Calculated properties

- Ca3IrGa2 in Pnma: r²SCAN atomic volume 25.8 Å^3/atom
- LiCuMnCl6 in P4_2nm: HSE06 calculated direct gap Eg^dir 2.24 eV
- C12H11NO3 in P-1: HSE06 calculated electronic band gap 4.23 eV
- TlAc(PO4)2 in R-3: r²SCAN effective mass of holes in the a–b plane 2.9 m₀, hole mass parallel to the c-axis 6.2 m₀
- Rb2PtNp3O12 in R-3m: r²SCAN+U shortest Pt–O bond length 1.98 Å, shortest Np–O bond length 1.99 Å, shortest Rb–O bond length 3.29 Å
- Ca5Al2Ge2N8 in Pbcn: r²SCAN + spin-orbit coupling r2SCAN band gap with spin-orbit coupling 2.94 eV
- Ba3CaP2N6 in P-3m1: HSE06 calculated electronic band gap 1.64 eV
- La5Cu2Au3Al15 in I4mm: r²SCAN CIELAB lightness 80, colour parameter a* 1, color parameter b* 2, chroma in the CIE L*a*b* colour space 2
- C8H7CuO2S in Pc: r²SCAN+rVV10 2p orbital population per O atom (occupied states) 4.3, centre of gravity of the occupied O 2p states with respect to the top of the valence band -5.30 eV, 3p orbital population per S atom (occupied states) 4.5, centre of gravity of the occupied S 3p states with respect to the top of the valence band -5.03 eV
- ScIBr2 in C2/m: r²SCAN + spin-orbit coupling r2SCAN band gap with spin-orbit coupling 2.50 eV
- RaGa2Br8 in C2/m: r²SCAN+rVV10 me* at 7° from the (100) plane normal 0.32 m₀, electron m* (∥ b) 0.40 m₀, electron mass 7° off the c-axis 0.49 m₀
- Sc3AlO in Cmcm: r²SCAN N_3d(EF) of Sc in states/(eV·Sc atom) 0.88, N_3p(EF) of Al in states/(eV·Al atom) 0.22, N_2p(EF) of O in states/(eV·O atom) 0.022
- VPt2Al4 in R-3m: r²SCAN plasma frequency ωp 4.63 eV, root mean square (RMS) electron velocity on the Fermi surface 5.92 ×10⁵ m/s, ρ·λ 15.1 ×10⁻¹⁶ Ω m², lowest Drude plasma frequency 3.58 eV, ħω_p (max) 5.07 eV, ρλ product along the best axis 13.0 ×10⁻¹⁶ Ω m²
- Li2ZrSnSe4 in P2/m: HSE06 calculated band gap with SOC 0.00 eV
- Sc5GeTe4 in I4/m: r²SCAN shear modulus μ 37.4 GPa, elastic modulus 94.1 GPa, Poisson coefficient 0.26, density 5.42 g/cc, inverse volume compressibility 64.8 GPa, elastic anisotropy index Aᵁ 0.56
- Pt5Al3 in Pbam: r²SCAN plasma frequency ωp 3.75 eV, root mean square (RMS) electron velocity on the Fermi surface 5.21 ×10⁵ m/s, ρ·λ 20.2 ×10⁻¹⁶ Ω m², lowest Drude plasma frequency 3.15 eV, ħω_p (max) 4.54 eV, ρλ product along the best axis 15.5 ×10⁻¹⁶ Ω m²
- BaMg2O3 in Immm: r²SCAN C44 75.8 GPa, C55 48.3 GPa, C66 118 GPa
- Cs2HfCl5F in I4mm: r²SCAN+rVV10 effective mass of holes in the a–b plane 1.8 m₀, hole mass parallel to the c-axis 7.9 m₀
- K2CuP4O12 in Cc: HSE06 calculated electronic band gap 4.67 eV
- Rb2CdZnCl6 in R-3: r²SCAN+rVV10 atomic volume 25.5 Å^3/atom
- monoclinic barium iridium trioxide in C2/m: HSE06 largest magnitude of the magnetisation integrated over one Ir-centred atomic sphere 0.49 μ_B, largest magnitude of the magnetisation integrated over one O-centred atomic sphere 0.15 μ_B
- SrLaAgTeS2 in Cmcm: r²SCAN+rVV10 me* (DOS) 1.5 m₀, electron effective density of states (Nc) at 300 K 4.8e+19 per cm³, energy separation to the next conduction band 0.16 eV, effective hole mass 0.63 m₀, valence band DOS mass 1.5 m₀, VB effective density of states at 300 K 4.5e+19 per cm³
- HfZrGa in Fmmm: r²SCAN reflectance at a wavelength of 450 nm 49 %, reflectance at a wavelength of 550 nm 44 %, reflectance at a wavelength of 633 nm 48 %, reflectance at a wavelength of 650 nm 49 %
- FeAl2I8 in C2/m: HSE06 calculated direct gap Eg^dir 3.28 eV, calculated band gap with SOC 3.03 eV
- CaGa4 in C2/m: r²SCAN reflectance at a wavelength of 450 nm 64 %, reflectance at a wavelength of 550 nm 60 %, reflectance at a wavelength of 633 nm 57 %, reflectance at a wavelength of 650 nm 58 %
- Mg2RuAl in P4mm: r²SCAN electronic density of states at the Fermi level N(EF) 0.32 per eV per atom
- SmMgPt in P-62m: r²SCAN N_5d(EF) of Sm in states/(eV·Sm atom) 1.33, N_5d(EF) of Pt in states/(eV·Pt atom) 0.19
- Tl2UTe2Br2 in P-1: r²SCAN+rVV10 shifted to the HSE06 gap long-wavelength index of refraction 2.70, high-frequency relative permittivity 7.31, optical constant n at 589 nm 3.16, optical birefringence (λ → ∞) 0.393, birefringence (λ = 589 nm) 0.865, direct-transition absorption onset at α = 1 × 10⁴ cm⁻¹ 1.54 eV
- Mn2Ga2Ge in C2/m: r²SCAN unsigned quadrupole coupling constant (QCC) of Ga 32.9 MHz, highest-frequency Ga NQR line 16.5 MHz, electric field gradient Vzz at Ge 15.7 ×10²¹ V/m², Ge-site field-gradient asymmetry parameter 0.07, unsigned quadrupole coupling constant (QCC) of Ge 74.5 MHz, highest-frequency Ge NQR line 12.4 MHz
- Nb12MoO33 in P1: r²SCAN shifted to the HSE06 gap long-wavelength index of refraction 2.20, high-frequency relative permittivity 4.83, optical constant n at 589 nm 2.28, optical birefringence (λ → ∞) 0.060, birefringence (λ = 589 nm) 0.067, Abbe value 20
- SrGa2O4 in P21: r²SCAN calculated electronic band gap 3.72 eV [experiment: SrGa2O4 (phase not stated): optical gap = 4.7 eV (optical absorption)]
- C16H18O2S in P2_1: r²SCAN+rVV10 shortest C–H bond length 1.08 Å, shortest C–O bond length 1.36 Å, shortest C–C distance 1.38 Å, shortest C–S bond length 1.77 Å